formula & symmetry & system & theory & result \\
\hline
SrPb & Cmcm & (010) surface, 6.2 Å film & GGA-PBE & surface energy 0.31 J/m2 \\
cubic diamond (C) & - & (111) surface, 16.5 Å film, hydrogen-capped & r²SCAN & distance between the film's outermost nuclei other than H 14.88 Å; shortest distance between two atoms other than H 1.534 Å \\